Formula & Symmetry & System & Functional & Remark & Result \\
\hline
amorphous-phase InGaZnO4 & - & O atom (neighbours Zn at 1.96 Å (which has 5 O), In at 2.04 Å (5 O), In at 2.13 Å (6 O)), quench 1, defect-free, rearranged to lower energy, 1 eV broadening, energies calibrated to expt. ZnO peak & LAK with a full core hole on r2SCAN geometries & not checked against measurements; a learned potential made the glass & σ_peak (O K-edge absorption, 1st of 2 peaks) 0.97 Mb; cross section at the 2nd of 2 maxima in the O K-edge NEXAFS 0.69 Mb \\
SiOCH model surface of methylated a-SiO2 (2.8 Si-CH3/nm², 1.4 OH/nm²) & - & reaction CH3O3S* + H2 → MeSO3H + H* at a full inhibitor layer of methanesulfonic acid (bound by MeSO3H + OH* → CH3SO3* + H2O; 0.7 per nm²), supercell area of 1.45 nm² & r2SCAN+rVV10 & one patch of a glass that a learned potential made; the slab may have a lower form & r(H–Si) for the bond formed, product structure 1.47 Å \\
a free-standing (100) film of 6 cation layers cut from antipolar orthorhombic (Pbca) HfO2 & - & indexed on a 10.0 × 5.2 × 5.0 Å cell, 1×2 cell, bare & r2SCAN+rVV10 & not checked against measurements & surface energy per unit area (mean of both faces) 2.4 J m-2; relative energy with the bulk monoclinic (P21/c) phase set to zero 671.8 meV per cation; ΔE_bulk of the parent phase relative to the m-phase (P21/c) 24.0 meV per cation; magnitude of the vacuum potential step across the slab 0.01 eV \\
aqueous Ge–N bond cleavage by H2O2 (O–O bond intact) in the Ge(OH)3-NH2 cluster model of an oxidized germanium nitride surface & - & 3 additional explicit water molecules, 1 M etchant, associative mechanism & r2SCAN-D4/SMD//B3LYP-D4 & this method missed its lab check & largest free energy barrier at 25 °C measured from the reactants or any preceding minimum 43.1 kJ mol⁻¹; log₁₀(k_TST/s⁻¹) per bond (25 °C, [etchant] = 1 M) 5.2 \\
polar orthorhombic (Pca21) Hf0.5Zr0.5O2 with Ca on 6.25% of the cation sites and Nb on 12.5% of the cation sites & - & stress-free, one quasi-random Hf13Zr13Nb4Ca2O64 cell & PBEsol & not checked against measurements & Hill average of the bulk modulus, KH 197 GPa; arithmetic mean of the Voigt and Reuss shear moduli 99 GPa \\
wurtzite gallium nitride & - & antisite N on the Ga sublattice (NGa), net magnetization 0 μB (q = 0), 1 μB (q = -1), metastable geometry for q = 0 & HSE06 + one-dimensional multiphonon theory & such values missed their lab check badly, and real capture can be far faster & electron capture cross-section σn at 300 K via direct multiphonon emission, defect charge q = 0 before capture 3.5e-16 cm²; electron capture cross-section σn at 150 K via direct multiphonon emission, defect charge q = 0 before capture 3.3e-16 cm²; electron capture cross-section σn at 450 K via direct multiphonon emission, defect charge q = 0 before capture 4.2e-16 cm²; direct multiphonon electron capture coefficient at 300 K for the defect in charge state 0 9e-09 cm³/s; Eσ for electron capture near 300 K, initial charge state q = 0 0.01 eV \\
the reaction SiHCH3* → SiCH3* + H* on Cu(111) & - & - & RPBE//rev-vdW-DF2 & not checked against measurements & reaction energy E_rxn, non-interacting separate adsorbates -0.07 eV \\
amorphous 10:1:1 indium-gallium-zinc oxide & - & O atom (of those within 4 Å) whose 1s level changes most at an O vacancy (charge 0) & r2SCAN with half a core hole & such values missed their lab check; a learned potential made the glass; most sites may ionize in a larger cell; some sites include a lasting rearrangement of the glass & site-averaged O K-edge XANES onset energy (14 sites, 0.25 Mb cross-section criterion, 1 eV broadening, energy scale aligned with the measured ZnO peak) 531.01 eV; 14-site minimum of the O K-shell photoabsorption threshold Eth (0.25 Mb crossing, 1 eV smearing, calibrated to the experimental ZnO peak position) 530.51 eV; onset energy E_onset of the O K absorption edge at 0.25 Mb (largest of 14 site values, 1 eV broadening, calibrated against the measured ZnO peak) 531.30 eV; standard deviation (1σ) of the O K-edge absorption onset over 14 sites 0.23 eV; ⟨E_onset⟩ of O K-edge XAS over the 3 sites bound to 2 In and 1 Ga (σ = 0.25 Mb, 1 eV smearing, energy scale set by the measured ZnO peak) 531.09 eV; average K-edge X-ray absorption threshold of the 5 oxygen sites bound to 4 In, taken where the cross section reaches 0.25 Mb with 1 eV broadening and calibration against the measured peak of ZnO 530.91 eV \\
alpha-alumina & R-3c & N–H complex (N_O–H_i), ground-state structure at each charge state q & HSE06 & the pair may not be bound; not checked against measurements & thermodynamic transition level ε(0/-2) relative to the valence band maximum at a hydrostatic volumetric strain of -1.5% 6.951 eV; thermodynamic transition level ε(0/-2) relative to the valence band maximum at a hydrostatic volumetric strain of +1.5% 6.812 eV; (0/-2) charge transition level above the VBM at -2% biaxial strain in the (001) plane 7.155 eV; (0/-2) charge transition level above the VBM at +2% biaxial strain in the (001) plane 6.402 eV; (0/-2) charge transition level above the VBM at -1% strain under uniaxial stress along [100], most favorable defect orientation 6.919 eV; (0/-2) charge transition level above the VBM at +1% strain under uniaxial stress along [100], most favorable defect orientation 6.791 eV \\
gas-phase abstraction Ru(dmpd)2 + H → Ru(CH3C(CH2)CHC(CH2)CH2)(dmpd) + H2 & - & dmpd: 2,4-dimethylpentadienyl & transition-state theory with Eckart tunneling on PW6B95-D3(BJ)//ωB97X-D3(BJ) & not checked against measurements & log₁₀ of the second-order rate constant (cm³ molecule⁻¹ s⁻¹) in the infinite-pressure limit at 100 °C -13.9; log₁₀ of the second-order rate constant (cm³ molecule⁻¹ s⁻¹) in the infinite-pressure limit at 200 °C -13.2; log₁₀ of the second-order rate constant (cm³ molecule⁻¹ s⁻¹) in the infinite-pressure limit at 300 °C -12.8; log₁₀ of the second-order rate constant (cm³ molecule⁻¹ s⁻¹) in the infinite-pressure limit at 400 °C -12.4 \\
interstitial O at the Σ9(221)[1-10] STGB in CsCl-type NiAl & - & solute coverage 1.35 atoms/nm² & LAK + Landauer transport & the same calculation in r2SCAN missed its lab check on pure metals' clean boundaries; a lower structure may exist; may not be converged & ΔRA relative to the clean boundary 0.050 fΩ m²; RA 1.23 fΩ m²; ⟨R⟩, average electron reflection probability 56.6 %; G/A (Landauer) 0.4597 ×10¹⁵ S/m² \\
cementite-type Pd3P & - & after r2SCAN structural relaxation, unit cell with c < a < b & r2SCAN + Boltzmann transport with a constant mean free path & this method missed its lab check; the bands' parts of the mean Hall coefficient nearly cancel, so unequal scattering could change even its sign & low-field Hall coefficient R0 for H ∥ a at T = 295 K 0.707 ×10⁻¹⁰ m³/C; ordinary RH (B ∥ b, B → 0, 295 K) -1.73 ×10⁻¹⁰ m³/C; low-field ordinary Hall coefficient RH at 295 K for B ∥ c -0.969 ×10⁻¹⁰ m³/C; ordinary RH at 295 K (low-field limit, directional average, negative if electron-like) -0.664 ×10⁻¹⁰ m³/C \\
IrAl & Pm-3m & free-standing (100) slab, 1.05 nm thick,, 7 atomic layers thick, Al-terminated top and bottom, current in the [010] direction at 300 K & RPBE on rescaled r2SCAN geometries & not checked against measurements & width-normalized ballistic conductance at ΔEF = -0.2 eV 6.30 G₀/nm; width-normalized ballistic conductance at ΔEF = -0.1 eV 6.75 G₀/nm; width-normalized ballistic conductance at ΔEF = +0.1 eV 8.69 G₀/nm; width-normalized ballistic conductance at ΔEF = +0.2 eV 9.97 G₀/nm \\
4H-silicon carbide & P63mc & F–vacancy complex (FC–VSi), 4H polytype, charge -2, spin 1/2, on the hexagonal site of Si and the quasi-cubic site of C, about C1 symmetry, nucleus: Si with 4 C at 1.84 to 1.89 Å, 1.84 Å from the atom with the most spin & r2SCAN on HSE06 geometries & - & net spin within the atom's Voronoi cell 0.005 electrons \\
boron nitride (BN) & F-43m & H substitutional on N (HN), chemical potentials referenced to the elemental phases & r2SCAN with HSE06 band edges & not checked against measurements & energy of defect formation with the Fermi level at the gap centre 7.16 eV; thermodynamically stable charge state at EF = E_VBM + Eg/2 2 e \\
amorphous 1:1:2 indium-gallium-zinc oxide & - & Zn atom (bonded to 4 O at 1.87 to 2.09 Å), sample 4, generated by quenching, no defect introduced & HSE06 on r2SCAN geometries & such values missed their lab check; a learned potential made the glass & ⁶⁷Zn C_Q -34.5 MHz \\
reaction Nb(SH)3(g) + e⁻ → Nb(SH)2(g) + SH⁺(g) + 2e⁻ & - & - & PBE0-D3(BJ)//ωB97X-D3(BJ) & not checked against measurements; the neutral has a lower form & thermochemical onset at 0 K 13.89 eV \\
Hf0.5Zr0.5O2:Fe (Pca2₁, 18.8% cation-site substitution, 4.69% of O sites vacant for charge balance) & - & zero external stress, one special quasi-random Hf13Zr13Fe6O61 cell, domain-wall-free switching with interchange of the spacer and polar layers & r2SCAN+rVV10 & not checked against measurements; includes an atom's hop to another site; an electronic state is unsure & ferroelectric switching barrier 59.3 meV per formula unit; energy of the polarization-reversed state with respect to the starting state, for a fixed dopant arrangement 44.6 meV per formula unit; ferroelectric polarization Ps along c, half of the total reversal 2P_s 41.6 μC/cm2 \\
fluorinated MgO(111), with 13.1 bridging F per nm² & - & recoil ejection of F from the surface, topmost F, bonded to 3 Mg atoms of the slab, initial velocity along the outward normal, 0.91 nm² supercell, T = 0 K & r2SCAN molecular dynamics & not checked against measurements & estimated outward translational energy of the desorbed F atom after a recoil of 9.681 eV 0.63 eV; estimated outward translational energy of the desorbed F atom after a recoil of 11.49 eV 2.47 eV \\
SiMe3Cl adsorbed on β-Si3N4(0001) with 6.0 F and 6.0 NH per nm² & - & coverage 0.67 per nm², intact & r2SCAN+rVV10 & - & nearest nonbonded approach of adsorbate Cl to surface H 2.66 Å; largest Si-Cl bond length change upon adsorption 0.019 Å \\
the reaction CH4* → CH3* + H* on Ru(10-15) & - & - & harmonic transition-state theory on rev-vdW-DF2 & this method missed its lab check on barriers & log10(k1/s⁻¹), forward step, T = 200 °C 7.9; log10(k1/s⁻¹), forward step, T = 300 °C 8.6; log10(k1/s⁻¹), forward step, T = 400 °C 9.1; log10 of the reverse reaction rate per site in s⁻¹ at unit coverages and 300 °C 4.3; log10 of the reactive sticking probability at 300 °C -2.7 \\
Au & Fm-3m & W migration by the vacancy mechanism, path: the lowest for long-range travel, on Au's site, paired with a vacancy of Au & RPBE & the same calculation in PBEsol missed its lab check & minimum eigenvalue of ΔPij = Pij(saddle) − ⟨Pij(ground state)⟩, averaged over orientations, P being the elastic dipole tensor (positive for expansion) 1.3 eV; middle eigenvalue of ΔP = P_saddle − ⟨P_ground state⟩, with ⟨ ⟩ the average over orientations (positive for lattice expansion) 2.5 eV; max. principal value of the migration dipole tensor, transition state minus orientational average of the ground state (> 0 for expansion) 8.4 eV \\
thermal ALD of Mo3Si on Si-terminated Mo3Si(110) using Mo(CO)6, SiCl4 and H2 in sequence & - & doses: 10 Pa for 2 s then 100 Pa for 10 s then 100 Pa for 10 s, with 5 s purges & a mean-field microkinetic model on RPBE//rev-vdW-DF2 (worse than guessing on published processes) & this model missed its lab check; growth from the precursor alone may be false; the model has no sink for the precursor's carbon, so any that stays limits growth; no growth of Mo3Si; that may be false, as this functional puts deposition too far uphill & net Mo GPC at 400 °C 0.00 atoms/nm²; net Si GPC at 400 °C 0.00 atoms/nm² \\
the gas-phase dissociative ionization e⁻ + Si(OSiH3) → Si + SiH3O⁺ (rearranged) + 2 e⁻ & - & - & r2SCAN-D4//ωB97X-D3(BJ) & not checked against measurements & thermochemical onset at 0 K 11.43 eV \\